Calculated properties

[r2SCAN+rVV10 shifted to the HSE06 gap] HoCeH2I4 (space group P-6m2, No. 187): n∞ = 2.10, electronic contribution to the dielectric constant = 4.39, n(589 nm) = 2.15, Δn (long-wavelength limit) = 0.030, birefringence at 589 nm = 0.042, Vd = 29
[r2SCAN] LaYPdSe3 (lanthanum yttrium palladium selenide) (space group P2_1/m, No. 11): me* = 0.41 m₀
[r2SCAN+rVV10] PtS2 (platinum sulfide) (space group R-3m, No. 166): ab-plane effective electron mass = 0.36 m₀, me*[001] = 0.70 m₀
[r2SCAN] MoIr2Zn intermetallic (space group P4/mmm, No. 123): mean atomic volume = 14.2 A^3/atom
[r2SCAN+rVV10] KC6HO4Cl2·2H2O (space group P2_1/c, No. 14): elastic constant C11 = 47.6 GPa, elastic constant C12 = 17.4 GPa, elastic constant C13 = 12.1 GPa, elastic constant C22 = 69.9 GPa, elastic constant C23 = 11.4 GPa, elastic constant C33 = 29.4 GPa
[r2SCAN] Hf3TiRh2 intermetallic (space group P4/mmm, No. 123): elastic constant C11 = 222 GPa, elastic constant C12 = 131 GPa, elastic constant C13 = 112 GPa, elastic constant C33 = 234 GPa, elastic constant C44 = 55.7 GPa, elastic constant C66 = 66.5 GPa
[r2SCAN] Sr2UO2N2 (space group I4/mmm): absolute value of eQV_zz/h at the nitrogen nucleus = 0.468 MHz, highest N NQR frequency = 0.393 MHz
[r2SCAN+rVV10] CuTi2Te4 (copper titanium telluride) (space group Fd-3m, No. 227): E_f = -0.67 eV per atom
[r2SCAN] TiCrPd6 intermetallic (space group P4/mmm, No. 123): ⟨V_Bader⟩(Ti) = 9.4 Å³, ⟨V_Bader⟩(Cr) = 11.1 Å³, ⟨V_Bader⟩(Pd) = 16.3 Å³
[r2SCAN] MnAu6Ge (space group I4/mmm): logarithmic volume derivative of the magnetic moment = 0.31, bulk modulus under hydrostatic loading = 114 GPa
[r2SCAN+U+rVV10 shifted to the HSE06 gap] CsRb2WCl8 (cesium rubidium tungsten chloride) (space group P-1, No. 2): calculated absorption onset relative to the band gap = 0.15 eV, direct absorption onset at α = 10 μm⁻¹ = 2.92 eV, direct contribution to the absorption coefficient at 589 nm = 3.0 per μm, ideal solar cell efficiency η (thickness L = 0.5 μm, direct absorption) = 26.5 %
[r2SCAN shifted to the HSE06 gap] CsCoC4O4 (space group I-4): n⊥c (λ = 589 nm) = 1.83, refractive index n in the crystallographic c direction at λ = 589 nm = 1.87
[r2SCAN+rVV10] CrO3 (chromium oxide) (space group C2/c, No. 15): effective mass of holes normal to the (100) plane = 2.2 m₀, hole mass along the b-axis = 9.6 m₀, mh* along c = 19 m₀
[r2SCAN] VMoPt2 (space group Cmmm): magnetic moment = 0.00 μ_B/atom
[r2SCAN] Sc3Pt2Zn3 intermetallic (space group P-62m, No. 189): Sc 3d partial density of states at the Fermi level per eV per Sc atom = 0.89, Pt 5d partial density of states at the Fermi level per eV per Pt atom = 0.14, Zn 3d partial density of states at the Fermi level per eV per Zn atom = 0.008
[r2SCAN+U] Mn2GaCrO6 (space group P1): bulk modulus B = 205 GPa